crystal  symmetry  system  method  remark  result
AgZnCo₄Zr₄  C2/m  -  SOGGA  -  V/N 15.5 Å³ per atom
Ti2Zn2NiCuAl2  P-4m2  -  r2SCAN  -  phonon-limited basal-plane resistivity at 300 K 47.69 μΩ cm; phonon contribution to the c-axis resistivity at 300 K 46.22 μΩ cm; electron-phonon coupling constant λ 0.609; electronic mean free path at T = 300 K 3.269 nm
SnPdTe  F4̄3m  -  AM05  -  density of electronic states g(E) within roughly 0.2 eV on either side of the Fermi level 0.224 states/eV per atom; Fermi velocity averaged over the Fermi surface 4.096 10⁵ m/s; shear modulus (VRH average) 24.22 GPa; VRH Young's modulus 66.42 GPa; elastic modulus C11 131.5 GPa; elastic modulus C12 63.12 GPa
LaSc2AlN4  Pmmm  on the lattice of YSc2AlN4  r2SCAN  -  mean nearest-neighbour distance 2.149 Å; average of the 6 shortest interatomic distances from the La site 2.397 Å
Mo₂Ru₂Nb₃  R3̄m  -  PBEsol  -  elastic modulus C33 366.2 GPa; elastic modulus C44 103.3 GPa; Poisson's ratio (Voigt–Reuss–Hill average) 0.324; speed of sound (longitudinal, polycrystalline) 6.090 km s⁻¹; polycrystalline transverse sound velocity 3.110 km s⁻¹; θD from elastic constants 415.2 K
CuGeBiTe  R3m  -  HSE06  without LO-TO splitting  highest Γ-point phonon frequency 238 cm⁻¹
MnPt7  I4/mmm  -  r2SCAN-L  -  calculated band gap 0.00 eV
WVHf  P4/nmm  -  r2SCAN  -  (ρλ)_c 18.90 10⁻¹⁶ Ω m²